{"formula": "elementary step MoCl5* → MoCl4* + Cl* on Cl-covered Mo(110) with 8.0 preadsorbed Cl atoms per nm²", "case": "slab area 1.12 × 10⁻¹⁴ cm² per cell", "xc": "rev-vdW-DF2", "remark": "this method puts whole depositions too far uphill; the layer rearranges into a higher form than its reference, and a lower one may exist; an adsorbed state may be short-lived", "surface reaction energy ΔE, each adsorbate in its own cell [eV]": -0.57}
{"formula": "non-crystalline Si3N4", "case": "reaction Si-N + HCl → Si-Cl + H-N of one molecule with one Si-N bond, single 1.65 Å bond picked for low TS energy, attacked Si 4-fold coordinated by N, leaving N 3-fold coordinated by Si with its other bonds at 118° and 132° to this one", "xc": "PBE0-D3(BJ) on r²SCAN+rVV10 geometries", "remark": "the same calculation in r2SCAN+rVV10 missed its lab check on reaction energies; a learned potential made the glass; the molecule falls apart with no barrier; the attacked bond doesn't fully break", "reaction energy relative to the gas-phase molecule and the pristine glass (negative = exothermic) [eV]": -0.32}
{"formula": "the reaction CH3C(C)C(CH2)(CH3)O* + O* → CH3C(C)C(CH)(CH3)O* + OH* on Ru(0001)", "xc": "optB88-vdW//rev-vdW-DF2", "remark": "not checked against measurements", "surface reaction energy ΔE, each adsorbate in its own cell [eV]": 0.71}
{"formula": "reaction WBr2* + H* → WBr* + HBr* on the W(110) surface", "xc": "RPBE//rev-vdW-DF2", "remark": "this method puts whole depositions too far uphill", "surface reaction energy ΔE, each adsorbate in its own cell [eV]": 2.17}
{"formula": "elementary step NHN* + * → NH* + N* on Ni(111)", "xc": "rev-vdW-DF2", "remark": "not checked against measurements", "surface reaction energy ΔE, each adsorbate in its own cell [eV]": -1.38}
{"formula": "elementary step CH2C(CH)OH* + * → CH2C(CH)O* + H* on Cu(111)", "xc": "r²SCAN+rVV10//rev-vdW-DF2", "remark": "not checked against measurements", "surface reaction energy ΔE, each adsorbate in its own cell [eV]": 0.26}
{"formula": "elementary step OSiO* + * → SiO* + O* on Ir(111)", "xc": "RPBE//rev-vdW-DF2", "remark": "not checked against measurements", "surface reaction energy ΔE, each adsorbate in its own cell [eV]": 0.06}
{"formula": "the reaction cyclo[C(CH2CH3)(SiI3)CHCHCHCH]* → (EtCp)* + SiI3* on Ni-terminated δ-Ni2Si(100) (axes b < a < c)", "xc": "rev-vdW-DF2", "remark": "not checked against measurements", "surface reaction energy ΔE, each adsorbate in its own cell [eV]": -2.39}